Computed values

Ge(001)-(2×1) with all other surface sites capped by Cl, reaction Ga(CH3)3(g) → Ga(CH3)2* + CH3* (dissociative adsorption) at the two atoms of one dimer (bare Ge and bare Ge), 2.56 nm² cell
functional: HSE06-D3(BJ)//r2SCAN+rVV10
remark: not checked against measurements
reaction energy relative to the separated reactants: -2.66 eV

dissociative electron attachment to gas-phase Ga(SiCl3)Cl2 yielding Cl⁻ and Ga(SiCl3)Cl
functional: CCSD(T)//ωB97X-D3(BJ)
remark: not checked against measurements
0 K thermochemical threshold energy: 0.71 eV

hydroxylated monoclinic ZrO2(-111) (bridging OH density 4.5 nm⁻²), band of the Zr-O stretch of OH bonded to Zr (one mode per cell) at the reacting site after the step O-HfCl3* + H2O → O-HfCl2(OH)* + HCl (earlier: HfCl4 binds at O-H and loses Cl as HCl), 1.3 nm² cell
functional: r2SCAN+rVV10
remark: the product may have lower forms
mean length of the bonds involved in the stretch: 2.087 Å
Cartesian interatomic force constant along the bond: 9.3 eV/Å²

rock-salt MgO, Li–Li defect pair (LiMg–LiMg), charge -1, spin 1/2, about C2v symmetry, nucleus: Mg with 6 O at 2.04 to 2.13 Å, 2.1 Å from the atom with the most spin, mean of 2 alike
functional: HSE
remark: HSE06, which gave the structure, may spread the hole too far
Voronoi spin population of the atom: 0.000 electrons
PAW-sphere s spin population of the atom: -0.002 electrons
integrated d spin density inside the atomic PAW sphere: 0.001 electrons

TiAlN2 [I41/amd], Be migration by the interstitial mechanism, an ordered alloy
functional: PBEsol on r2SCAN geometries
remark: not checked against measurements
energy barrier for migration parallel to [001]: 1.50 eV
3D migration barrier: 1.78 eV
solution energy at the highest saddle point, relative to bulk Be: 5.64 eV

OH-terminated α-cristobalite SiO2(101) with 4.9 single Si-OH groups per nm², band of the O-H stretch of OH bonded to Si (2 modes per cell) at the reacting site after the step O-Hf(C5H5)2Cl* + H2O → O-Hf(C5H5)2(OH)* + HCl (earlier: HfCp2Cl2 binds at O-H and loses Cl as HCl), 1.6 nm² cell
functional: r2SCAN+rVV10
remark: not checked against measurements; the product may have lower forms
IR intensity per cell with the field normal to the surface: 44 km/mol

amorphous Ga-Zn mixed oxide with a molar Ga-to-Zn ratio of 1:1, O atom (bonded to 1 Ga and 2 Zn at 1.83 to 1.93 Å), defect-free, quenched sample 7
functional: LAK on r2SCAN geometries
remark: such values missed their lab check; a learned potential made the glass
¹⁷O quadrupolar coupling constant C_Q: 5.60 MHz

Ge–Si bond oxidation by aqueous H2O2/HF in the GeH3-SiH3 cluster model of SiGe, 3 further explicit waters, etchant at 1 mol/L, its parts already together, an alternative to the lowest path found, one-step oxidation
functional: PBE0-D3(BJ)/SMD//B3LYP-D4
remark: this method missed its lab check; ωB97M-V's barriers for Ge and SiGe are far above those from measured etch rates
free energy of activation ΔG_act (25 °C, max. rise from reactants or any prior minimum): 114.1 kJ mol⁻¹

I:CdS in the wurtzite (P6₃mc) phase at [I] = 1.2×10²¹ cm⁻³ (6.25% of the S sites), periodic array of neutral dopants, at the undoped r2SCAN+rVV10 lattice, no spin-orbit coupling
functional: r²SCAN
remark: the same calculation in HSE06 missed its lab check
calculated band gap change of the undoped host at the same electron concentration in a jellium background: -0.037 eV
optical gap widening in a charged cell of the undoped host with as many extra electrons and a uniform positive background: 1.548 eV
optical mass m_opt with the donors replaced by host atoms and jellium at the same free-electron count: 0.507 m0
unscreened Drude plasma energy with the dopants replaced by jellium at the same free-electron density: 1.84 eV

Co at the Σ17 (410)[001] symmetric tilt grain boundary in fcc Cu, substituting for Cu, 1.26 solute atoms per nm²
functional: LDA
moment on the Co solute atom: 1.55 Bohr magnetons

surface reaction SiHBr(a) → SiBr(a) + H(a) on the Si termination of HfSi(210) (unit cell axes b < c < a)
functional: rev-vdW-DF2
transition-state Si–H bond length for the bond being broken: 1.73 Å
absolute value of the transition-state imaginary frequency, frozen slab: 295 cm-1
net adsorbate charge at the transition state from Bader analysis: -0.72 e
ZPE correction to the forward barrier: -0.06 eV

polar Pca2₁ HfO2 with cation-site fractions of 3.12% Ca and 3.12% Mo, stress-free, one quasi-random Hf30CaMoO64 cell, single domain, axis 1 the long one and 3 along the polarization as counted from fluorite
functional: r²SCAN
remark: not checked against measurements
C44: 91 GPa
C55: 84 GPa
C66: 127 GPa

CaMgSi2O6 (amorphous), reaction Si-O + NH3 → Si-NH2 + H-O of one molecule with one Si-O bond, at one 1.6 Å bond picked as typical, with the attacked Si bonded to 4 O, and the leaving O to 1 Si, 1 Mg and 1 Ca at angles of 118° and 144° to the bond
functional: transition-state theory on r2SCAN+rVV10
remark: not checked against measurements; a learned potential made the glass; other bonds change too; includes the molecule's move from another atom, where it may react more easily; leaves out any barrier to the bond's final parting; no tunnelling or back reaction
log10 of the attempt frequency in s⁻¹ at 25 °C, including the zero-point energy factor: 14.6
log10 of the attempt frequency in s⁻¹ at 400 °C, including the zero-point energy factor: 13.9
log10 of the attempt frequency in s⁻¹ at 900 °C, including the zero-point energy factor: 13.8

O in a subsurface interstitial site of stepped Rh(211), the most weakly bound atom of an adsorbed layer of 9.9 O atoms/nm² (7 per cell), with the others left on the surface, most stable site 2.15 to 4.3 Å deep
functional: rev-vdW-DF2
h_O above the clean-surface top atomic plane: -2.91 Å
nearest-neighbor O–Rh distance: 1.92 Å
distance between O and its nearest O neighbour in the adsorbed layer: 4.23 Å
Bader charge on O: -0.81 e

GeSe2 (amorphous), reaction Ge-Se + NH3 → Ge-NH2 + H-Se of one molecule with one Ge-Se bond, at one 2.38 Å bond picked as typical, with the attacked Ge bonded to 4 Se, and the leaving Se to 2 Ge at an angle of 80° to the bond
functional: rev-vdW-DF2 on r2SCAN+rVV10 geometries
remark: the same calculation in r2SCAN+rVV10 missed its lab check on reaction energies; a learned potential made the glass
energy of reaction from the separated gas molecule and glass, negative when energetically favored: 0.79 eV

In_4 on bare wz-ZnO(10-10), lowest form found, unreacted with the surface
functional: HSE06+D3(BJ)//r2SCAN+rVV10
remark: the same calculation in r2SCAN+rVV10 missed its lab check
Eb = (E_slab + n E_atom − E_cluster/slab)/n: 2.35 eV
energy cost of dividing into two surface-bound clusters with 2 and 2 atoms: 0.90 eV

(010)-oriented monoclinic HfO2 between two (001)-oriented TiN electrodes, Ti atom (bonded to 4 N at 2.00 to 2.09 Å, 1 F at 2.27 Å and 1 O at 2.29 Å; bonded to the added F; in the electrode's outer plane) at F on N's site (in the electrode's outer plane) in a stack
functional: PBEsol ΔSCF on r2SCAN geometries
remark: atoms' shifts narrowly missed their lab check; one small model of the interface; the stack has a lower, rebuilt form
Ti 2p3/2 XPS peak position in binding energy (EF = 0, calibrated to one measured peak): 455.32 eV
ΔEB(Ti 2p) relative to the electrode-interior average without the defect: -0.20 eV
initial-state (IS) core-level shift ΔEIS of Ti 2p, with the mean binding energy inside the electrode of the defect-free system taken as zero: -0.11 eV
screening contribution to the Ti 2p binding-energy shift, referenced to the average inside the electrode of the defect-free stack: -0.09 eV

SiCl2(CH3)(N(CH3)2)(g) + HCl(g) → SiCl3N(CH3)2(g) + CH4(g)
functional: CCSD(T)//ωB97X-D3(BJ)
remark: the same calculation in ωB97M-V missed its lab check on activation energies
activation enthalpy ΔH‡ at 298 K for the singlet pathway from isolated reactants: 199.1 kJ mol⁻¹

gaseous AlI, name: aluminium monoiodide
functional: binary-encounter-Bethe (BEB) theory on G0W0 levels//ωB97X-D3(BJ)
remark: not checked against measurements
electron energy at which the ionization cross section peaks: 47 eV

SiH2I2 adsorbed on GaN(0001), with OH on three in four of the top Ga atoms and H2O on the rest, coverage 0.95 per nm², intact
functional: r2SCAN+rVV10
remark: the slab has an unscreened polarization field; the surface is metastable, as it has a lower form; at best metastable, as a reacted form is lower in r2SCAN+rVV10; a bond of the surface opens
net Bader charge of the adsorbate: 0.15 e
vacuum energy level shift on adsorption: 1.40 eV

organosilicate glass (SiCOH) with one methyl group to three Si (modelled as Si30C10O55H30), reaction Si-CH3 + HBr → Si-Br + CH4 of one molecule with one Si-CH3 bond, at one 1.84 Å bond picked for a low product, with the attacked Si bonded to 3 O and 1 C, and the leaving C to 3 H and 1 Si at angles of 111°, 111° and 111° to the bond
functional: PBE0-D3(BJ) on r2SCAN+rVV10 geometries
remark: the glass is a bond-switching model
calculated zone-centre energy gap of the cell prior to the molecule's arrival: 8.08 eV
calculated Eg(Γ) of the cell in the reactant complex: 7.46 eV
calculated HOMO–LUMO gap of the transition-state cell at Γ: 4.89 eV
calculated supercell band gap at Γ in the product state: 7.58 eV

amorphous In-Ga oxide (In:Ga = 1:2), Ga atom (bonded to 4 O; 3.22 Å from the defect) at an O vacancy holding one H (charge +1; as H on metal; the missing O was bonded to 1 In and 2 Ga; nearest metals Ga at 1.7 Å, In at 2.0 Å, Ga at 2.6 Å, Ga at 3.3 Å and In at 3.4 Å)
functional: r²SCAN
remark: not checked against measurements; a learned potential made the glass; without the cell's charged background, about 0.2 eV higher per unit of positive charge; with the core hole its sign may differ
Ga 1s binding energy shift without final-state effects, relative to the Ga average in the defect-free film: -0.24 eV
Ga 1s binding energy shift in the initial-state approximation, relative to the same atom without the defect: -0.02 eV

amorphous In-Zn oxide (In:Zn = 1:1), O atom (neighbours In at 2.08 Å (which has 6 O), In at 2.11 Å (6 O), In at 2.16 Å (5 O)), defect-free, quenched sample 7, 1 eV broadening, energy scale calibrated to ZnO's measured peak
functional: r2SCAN with a full core hole
remark: such values missed their lab check; a learned potential made the glass
O K-edge onset energy (σ = 0.25 Mb): 531.05 eV
intensity-weighted mean energy of the O K-edge absorption (528–548 eV): 538.11 eV
position of the 1st of 5 absorption peaks at the O K edge: 532.3 eV
O K-edge absorption peak energy (2nd of 5 peaks): 534.2 eV
oxygen K-edge NEXAFS peak position (3rd peak out of 5): 536.6 eV
energy of the 4th of 5 peaks in the oxygen K-edge X-ray absorption spectrum: 539.5 eV

MoC [P-6m2], dissolved Rh, rich limits set by the pure elements or spontaneous vacancies, ignoring other compounds
functional: RPBE on r2SCAN geometries
remark: the same calculation in r2SCAN missed its lab check; this route is in doubt
equilibrium activation energy Q for diffusion via C vacancies in the Mo-rich limit, measured from its lowest-energy site: 7.28 eV
equilibrium activation energy Q for diffusion via C vacancies in the C-rich limit, measured from its lowest-energy site: 8.38 eV